Relaxed structures from a DFT study of the aqueous cleavage of the Ge-O bond of Ge(OH)3-OSiH3 (a cluster model of SiGe's oxide) by water; 1 further explicit water

They can include metastable forms and fragments. Learned potentials proposed many of the starting structures.

The reactants' complex (1 Ge, 10 H, 6 O and 1 Si atoms, singlet), relaxed in B3LYP-D4 in a continuum of water:
18
pbc="F F F"
O -0.013 -2.174 -0.395
Ge -0.181 -0.811 -1.507
O 1.306 0.112 -1.762
O -0.685 -1.572 -3.021
O -1.475 0.27 -0.95
Si -1.73 1.463 0.161
O 0.66 -1.06 2.037
O 2.106 0.908 0.696
H 0.223 -1.859 0.513
H 1.646 0.465 -0.893
H -0.793 -0.935 -3.746
H -1.61 0.924 1.539
H -3.102 1.979 -0.055
H -0.748 2.562 -0.012
H -0.119 -0.73 2.515
H 1.148 -1.594 2.685
H 1.764 1.781 0.941
H 1.603 0.269 1.252

The products' complex (1 Ge, 10 H, 6 O and 1 Si atoms, singlet), relaxed in B3LYP-D4 in a continuum of water:
18
pbc="F F F"
O 1.956 -2.245 2.046
Ge 1.216 -1.051 0.964
O 2.003 -0.993 -0.639
O -0.469 -1.567 0.914
O -1.698 0.301 -0.648
Si -2.378 1.66 0.016
O 1.441 0.639 1.461
O 0.38 0.572 -2.288
H 2.907 -2.089 2.175
H 2.129 -1.876 -1.025
H -1.004 -0.939 0.362
H -3.419 1.186 0.956
H -2.992 2.51 -1.035
H -1.367 2.462 0.75
H 0.963 0.851 2.28
H 0.255 0.158 -3.156
H -0.957 0.417 -1.313
H 1.034 0.003 -1.82

An intermediate (1 Ge, 10 H, 6 O and 1 Si atoms, singlet), relaxed in B3LYP-D4 in a continuum of water:
18
pbc="F F F"
O -0.662 -0.278 2.12
Ge -0.533 -0.119 -0.045
O -2.225 -0.687 0.092
O -0.124 1.59 0.285
O -0.457 0.019 -1.862
Si -0.076 1.225 -2.905
O 1.762 -1.254 2.701
O 0.768 -1.35 0.145
H -1.345 -0.908 2.403
H -2.621 -0.727 -0.794
H -0.173 1.793 1.232
H -0.166 0.676 -4.282
H -1.015 2.372 -2.79
H 1.305 1.728 -2.684
H 2.448 -0.586 2.855
H 1.733 -1.378 1.726
H 0.197 -0.594 2.519
H 1.184 -1.52 -0.716

An intermediate (1 Ge, 10 H, 6 O and 1 Si atoms, singlet), relaxed in B3LYP-D4 in a continuum of water:
18
pbc="F F F"
O 1.43 2.457 -1.478
Ge 0.682 1.039 -0.607
O 0.19 -0.009 -1.979
O -0.565 2.058 0.169
O -0.267 -0.603 0.538
Si 0.358 -1.461 1.833
O 2.069 0.446 0.367
O -2.589 -1.294 -0.442
H 2.184 2.19 -2.025
H 0.367 0.453 -2.815
H -1.113 1.533 0.773
H -0.739 -2.327 2.328
H 0.773 -0.52 2.894
H 1.497 -2.302 1.406
H -1.168 -0.872 0.169
H 2.819 1.058 0.295
H -2.611 -1.054 -1.383
H -3.319 -0.793 -0.043
